DFT results

Crystal & Symmetry & Case & Method & Remark & Formation energy [eV/atom] & experiment \\
\hline
monoclinic Mo3 Re1 S5 Se2 Te1 & Pm, No. 6 & - & DFT (LDA) & doubtful: it includes the strain energy of another functional's geometry & -0.72 & - \\
CdI2-type hafnium(IV) selenide & - & - & DFT (LDA) & doubtful: it includes the strain energy of another functional's geometry & -1.34 & - \\
tetragonal VS$_{2}$ (vanadium(IV) sulfide) & P4$_{2}$/mnm, No. 136 & - & DFT-PBEsol & - & -0.85 & - \\
HfZrRu2 & Fm-3m & - & DFT-PBE & - & -0.72 & - \\
tetragonal Na$_{3}$VO$_{4}$ (trisodium orthovanadate) & I$\bar{4}$2m, No. 121 & - & DFT-PBEsol & - & -2.17 & Na3VO4 (phase not stated): formation enthalpy = -420.2 kcal/mol (298 K) \\
Ga2Al2Se3S & P3m1 & - & vdW-DF2 & doubtful: it includes the strain energy of another functional's geometry & -0.78 & - \\
monoclinic Cr1 O12 Te1 W2 & Pm, No. 6 & - & DFT-PBE & - & -1.59 & - \\
monoclinic Cd1 Mg2 O4 Zn1 & Pm, No. 6 & - & DFT-PBE & doubtful: it includes the strain energy of another functional's geometry & -1.89 & - \\
orthorhombic Nb3 Ta3 W2 & Pmmm, No. 47 & - & DFT-PBEsol & - & -0.02 & - \\
orthorhombic Cs$_{2}$Te (dicesium telluride) & Pnma, No. 62 & - & PET-MAD-S 1.6 (machine-learned potential) & - & -1.25 & formation enthalpy = -361.42 kJ/mol (solution calorimetry) \\
rhombohedral Se1 Sn5 Te4 & R$\bar{3}$m, No. 166 & - & PET-OMat-S (machine-learned potential) & - & -0.32 & - \\
thenardite (anhydrous sodium sulfate) & - & - & DFT-PBEsol & - & -1.91 & formation enthalpy = -1384.5 kJ/mol (298 K) \\
trigonal Ca1 I6 La1 Na1 & P312, No. 149 & - & PET-OMat-S+D3(BJ) (machine-learned potential) & - & -1.77 & - \\
monoclinic In1 Sb3 Te6 & Cm, No. 8 & 2D slab, 1L & PBE+D3(BJ) & - & -0.07 & - \\
monoclinic As4 Sb2 Sr3 Zn6 & C2/m, No. 12 & - & rSCAN & doubtful: it includes the strain energy of another functional's geometry & -0.72 & - \\
monoclinic Al1 In2 Sb3 & Pm, No. 6 & - & MACE-MPA-0 (machine-learned potential) & - & -0.13 & - \\